Formula; Symmetry; Method; Formation energy from the elements [eV/atom]
orthorhombic HgCdSeTe; #31; PBEsol; -0.33